DFT results

Task: estimate the LAK with a full core hole on r2SCAN geometries result for an O atom (neighbours Ga at 1.86 Å (which has 5 O), In at 2.02 Å (6 O), In at 2.11 Å (6 O)) in am-InGaZnO4 (non-defective cell, melt-quench realization 6, spectrum broadened by 1 eV, photon energies calibrated using the experimental ZnO peak) (remark: not checked against measurements; a learned potential made the glass).
Answer: absolute height of the 1st of 2 peaks in the oxygen K-edge absorption spectrum 0.94 Mb and O K-edge absorption cross section at the 2nd of 2 peaks 0.36 Mb

Q: What does LAK with a full core hole on r2SCAN geometries give for an O atom (neighbours Zn at 1.91 Å (which has 5 O), Zn at 1.99 Å (4 O), Zn at 2.05 Å (4 O), In at 2.11 Å (5 O)) in amorphous In-Zn oxide (In:Zn = 1:3) (defect-free, quenched sample 4, 1 eV broadening, energy scale calibrated to ZnO's measured peak) (remark: not checked against measurements; a learned potential made the glass)?
A: The absolute height of the 1st of 3 peaks in the oxygen K-edge absorption spectrum is 0.79 Mb, the O K-edge absorption cross section at the 2nd of 3 peaks is 1.05 Mb and the peak absorption cross section σ_peak at the oxygen K edge (3rd peak out of 3) is 0.61 Mb.

Task: estimate the r2SCAN with half a core hole result for an O atom (neighbours Ga at 1.85 Å (which has 5 O), Ga at 1.92 Å (5 O), In at 2.19 Å (6 O)) in amorphous In-Ga oxide (In:Ga = 3:1) (defect-free, quenched sample 4, 1 eV broadening, energy scale calibrated to ZnO's measured peak) (remark: not checked against measurements; a learned potential made the glass).
Answer: absolute height of the 1st of 3 peaks in the oxygen K-edge absorption spectrum 1.23 Mb, O K-edge absorption cross section at the 2nd of 3 peaks 0.94 Mb and peak absorption cross section σ_peak at the oxygen K edge (3rd peak out of 3) 0.55 Mb

Task: estimate the LAK with a full core hole on r2SCAN geometries result for an O atom (neighbours Ga at 1.86 Å (which has 5 O), Ga at 1.88 Å (6 O), In at 2.07 Å (4 O); 3.52 Å from the defect) at an O vacancy (charge 0; the missing O was bonded to 1 In and 3 Ga; nearest metals In at 1.5 Å, Ga at 1.6 Å, Ga at 2.7 Å, Ga at 2.7 Å and Ga at 3.1 Å) in amorphous indium gallium oxide with an atomic In:Ga ratio of 1:1 (1 eV smearing, energy calibration from the experimental ZnO peak position) (remark: not checked against measurements; a learned potential made the glass; includes a lasting rearrangement of the glass).
Answer: absolute height of the 1st of 4 peaks in the oxygen K-edge absorption spectrum 0.90 Mb, O K-edge absorption cross section at the 2nd of 4 peaks 0.88 Mb, peak absorption cross section σ_peak at the oxygen K edge (3rd peak out of 4) 0.72 Mb and O K-edge absorption cross section at the 4th of 4 peaks 0.66 Mb

Q: What does r2SCAN with a full core hole give for an O atom (of a hydroxyl; neighbours Ga at 1.91 Å (which has 4 O), Zn at 2.08 Å (5 O), In at 2.57 Å (6 O); H at 0.997 Å; 1.0 Å from the defect) at interstitial H (charge +1; as a hydroxyl; nearest metals Ga at 2.3 Å, Ga at 2.5 Å, Zn at 2.7 Å, Ga at 3.3 Å and In at 3.3 Å) in amorphous oxide with a metal composition of In:Ga:Zn = 2:1:2 (1 eV smearing, energy calibration from the experimental ZnO peak position) (remark: not checked against measurements; a learned potential made the glass; includes a lasting rearrangement of the glass)?
A: The absolute height of the 1st of 2 peaks in the oxygen K-edge absorption spectrum is 1.34 Mb and the O K-edge absorption cross section at the 2nd of 2 peaks is 0.49 Mb.

Q: What does r2SCAN with half a core hole give for an O atom (neighbours In at 2.06 Å (which has 6 O), In at 2.06 Å (6 O), In at 2.10 Å (6 O)) in am-In2O3 (non-defective cell, melt-quench realization 3, spectrum broadened by 1 eV, photon energies calibrated using the experimental ZnO peak) (remark: not checked against measurements; a learned potential made the glass)?
A: The absolute height of the 1st of 2 peaks in the oxygen K-edge absorption spectrum is 0.88 Mb and the O K-edge absorption cross section at the 2nd of 2 peaks is 0.95 Mb.

Task: estimate the r2SCAN with a full core hole result for an O atom (neighbours In at 2.00 Å (which has 5 O), In at 2.06 Å (6 O), In at 2.19 Å (5 O)) in amorphous oxide with a metal composition of In:Ga:Zn = 4:1:1 (non-defective cell, melt-quench realization 3, spectrum broadened by 1 eV, photon energies calibrated using the experimental ZnO peak) (remark: not checked against measurements; a learned potential made the glass).
Answer: absolute height of the 1st of 5 peaks in the oxygen K-edge absorption spectrum 0.94 Mb, O K-edge absorption cross section at the 2nd of 5 peaks 0.63 Mb, peak absorption cross section σ_peak at the oxygen K edge (3rd peak out of 5) 0.63 Mb, O K-edge absorption cross section at the 4th of 5 peaks 0.56 Mb and O K-edge absorption cross section at the 5th of 5 peaks 0.39 Mb

Q: What does LAK with a full core hole on r2SCAN geometries give for the mean spectrum of 8 random O atoms in amorphous indium zinc oxide with an atomic In:Zn ratio of 1:1 (non-defective cell, melt-quench realization 1, spectrum broadened by 1 eV, photon energies calibrated using the experimental ZnO peak) (remark: not checked against measurements; a learned potential made the glass)?
A: The absolute height of the 1st of 2 peaks in the oxygen K-edge absorption spectrum is 0.84 Mb and the O K-edge absorption cross section at the 2nd of 2 peaks is 0.70 Mb.

Q: What does LAK with a full core hole on r2SCAN geometries give for an O atom (neighbours In at 2.07 Å (which has 6 O), In at 2.09 Å (6 O), In at 2.12 Å (5 O)) in amorphous oxide with a metal composition of In:Ga:Zn = 1:2:1 (non-defective cell, melt-quench realization 1, spectrum broadened by 1 eV, photon energies calibrated using the experimental ZnO peak) (remark: not checked against measurements; a learned potential made the glass)?
A: The absolute height of the 1st of 3 peaks in the oxygen K-edge absorption spectrum is 1.05 Mb, the O K-edge absorption cross section at the 2nd of 3 peaks is 0.80 Mb and the peak absorption cross section σ_peak at the oxygen K edge (3rd peak out of 3) is 0.44 Mb.

Q: What does r2SCAN with half a core hole give for an O atom (neighbours In at 2.06 Å (which has 6 O), In at 2.07 Å (6 O), In at 2.10 Å (5 O)) in amorphous oxide with a metal composition of In:Ga:Zn = 5:1:3 (non-defective cell, melt-quench realization 4, spectrum broadened by 1 eV, photon energies calibrated using the experimental ZnO peak) (remark: not checked against measurements; a learned potential made the glass)?
A: The absolute height of the 1st of 3 peaks in the oxygen K-edge absorption spectrum is 1.01 Mb, the O K-edge absorption cross section at the 2nd of 3 peaks is 1.01 Mb and the peak absorption cross section σ_peak at the oxygen K edge (3rd peak out of 3) is 0.37 Mb.

Q: What does r2SCAN with a full core hole give for an O atom (neighbours In at 2.17 Å (which has 6 O), In at 2.18 Å (5 O), In at 2.19 Å (5 O), In at 2.24 Å (6 O)) in amorphous oxide with a metal composition of In:Ga:Zn = 2:1:1 (non-defective cell, melt-quench realization 3, spectrum broadened by 1 eV, photon energies calibrated using the experimental ZnO peak) (remark: not checked against measurements; a learned potential made the glass)?
A: The absolute height of the 1st of 5 peaks in the oxygen K-edge absorption spectrum is 0.88 Mb, the O K-edge absorption cross section at the 2nd of 5 peaks is 0.76 Mb, the peak absorption cross section σ_peak at the oxygen K edge (3rd peak out of 5) is 0.84 Mb, the O K-edge absorption cross section at the 4th of 5 peaks is 0.34 Mb and the O K-edge absorption cross section at the 5th of 5 peaks is 0.34 Mb.